compound & symmetry & theory & result \\
\hline
barium indium gallium oxide BaInGaO4 & Imma & r²SCAN & density ρ 6.243 g/cm³; average nearest-neighbor distance ⟨d_NN⟩ 2.130 angstrom; a-axis lattice constant 6.371 angstrom; b-axis length 6.818 angstrom; unit cell dimension c 9.451 angstrom; mean interatomic distance between indium and its 6 nearest neighbouring atoms 2.228 angstrom \\
ordered NiZr0.625Ti0.375 & I4/mmm & r²SCAN & density ρ 7.306 g/cm³; average nearest-neighbor distance ⟨d_NN⟩ 2.638 angstrom; a-axis lattice constant 6.309 angstrom; unit cell dimension c 12.21 angstrom; mean interatomic distance between titanium and its 8 nearest neighbouring atoms 2.725 angstrom; mean interatomic distance between zirconium and its 8 nearest neighbouring atoms 2.704 angstrom \\
SbIn3S6 & P2_1/m & r²SCAN & density ρ 4.564 g/cm³; average nearest-neighbor distance ⟨d_NN⟩ 2.508 angstrom; a-axis lattice constant 10.77 angstrom; b-axis length 3.880 angstrom; unit cell dimension c 12.63 angstrom; β (conventional cell) 114.8 degrees \\
Al4AuPd3Ca4Ge4 & R3m & r²SCAN & density ρ 5.304 g/cm³; average nearest-neighbor distance ⟨d_NN⟩ 2.674 angstrom; a-axis lattice constant 8.572 angstrom; unit cell dimension c 15.87 angstrom; mean interatomic distance between palladium and its 6 nearest neighbouring atoms 2.581 angstrom; mean interatomic distance between gold and its 6 nearest neighbouring atoms 2.675 angstrom \\
ordered Cs0.25K0.25Na0.5MgBi & I4mm & GGA-PBEsol & density ρ 4.788 g/cm³; average nearest-neighbor distance ⟨d_NN⟩ 3.163 angstrom; a-axis lattice constant 6.760 angstrom; unit cell dimension c 17.47 angstrom; mean interatomic distance between potassium and its 9 nearest neighbouring atoms 3.783 angstrom; mean interatomic distance between cesium and its 9 nearest neighbouring atoms 3.863 angstrom \\
Y4NiRu3Ga & Cm & r²SCAN & density ρ 7.141 g/cm³; average nearest-neighbor distance ⟨d_NN⟩ 2.669 angstrom; a-axis lattice constant 10.40 angstrom; b-axis length 4.068 angstrom; unit cell dimension c 9.250 angstrom; β (conventional cell) 110.7 degrees \\
Mg3YLu2Ir2Au & Amm2 & r²SCAN & density ρ 9.879 g/cm³; average nearest-neighbor distance ⟨d_NN⟩ 2.801 angstrom; a-axis lattice constant 4.004 angstrom; b-axis length 12.64 angstrom; unit cell dimension c 7.259 angstrom; mean interatomic distance between yttrium and its 11 nearest neighbouring atoms 3.145 angstrom \\
Y2CrCo2Al & C2/m & GGA-PBEsol & density ρ 6.449 g/cm³; average nearest-neighbor distance ⟨d_NN⟩ 2.644 angstrom; a-axis lattice constant 8.591 angstrom; b-axis length 5.316 angstrom; unit cell dimension c 5.247 angstrom; β (conventional cell) 126.4 degrees \\